DFT-r2SCAN predicts that a Si dangling bond (backed by two Si and one Ge, a model of the Pb1 centre) near the interface of Si<sub>0.5</sub>Ge<sub>0.5</sub>(001)/SiO<sub>2</sub> interface with Si<sub>0.5</sub>Ge<sub>0.5</sub> pseudomorphically strained to Si (1.0 Å into the Si0.5Ge0.5 from interface 1, total charge 0, reaction: Si-H → bare Si + H on a nearby anion) (remark: one path at one site in one model; only H's modes are counted, with one too many at the saddle; the same calculation in HSE06 missed its lab check) has a ΔE<sub>ZPE</sub>‡ (forward, H) of 0.063 eV, a ΔZPE of the forward barrier for D of 0.044 eV, a zero-point contribution to the barrier of the back reaction with hydrogen of -0.032 eV, a ΔZPE of the reverse barrier with deuterium of -0.023 eV, a ZPE correction to the reaction energy (H) of 0.094 eV and a ΔZPE of reaction for D of 0.067 eV.

DFT-r2SCAN predicts that a near-interface As dangling bond backed by Al, Ga and In (one each) in an Al<sub>2</sub>O<sub>3</sub> on As-terminated In<sub>0.5</sub>Ga<sub>0.5</sub>As(001) stack (1.0 Å into the In0.5Ga0.5As from interface 2, the lower As-terminated (001) face of In0.5Ga0.5As against Al2O3, total charge 0, reaction: As• + H2O → As-OH + H) (remark: one path at one site in one model; a route with other bond changes is lower; the released atom ends up bonded, not free; an end point may not be fully relaxed; more than one step, with one saddle converged; the path dips below its start; HSE06 and r2SCAN have different tops; only H's modes are counted, with one too many at the saddle; not checked against measurements) has a ΔE<sub>ZPE</sub>‡ (forward, H) of -0.174 eV, a ΔZPE of the forward barrier for D of -0.123 eV, a zero-point contribution to the barrier of the back reaction with hydrogen of -0.066 eV, a ΔZPE of the reverse barrier with deuterium of -0.047 eV, a ZPE correction to the reaction energy (H) of -0.108 eV and a ΔZPE of reaction for D of -0.077 eV.